First-principles data

According to PBEsol, monoclinic Bi3In3SeTe5 [Cm] has a mean interatomic distance between tellurium and its 6 nearest neighbouring atoms of 3.212 Å and a mean interatomic distance between selenium and its 6 nearest neighbouring atoms of 3.119 Å.
According to r2SCAN, triclinic ordered Y4Te0.5Se0.5S4 [P-1] has a mean interatomic distance between tellurium and its 6 nearest neighbouring atoms of 3.018 Å.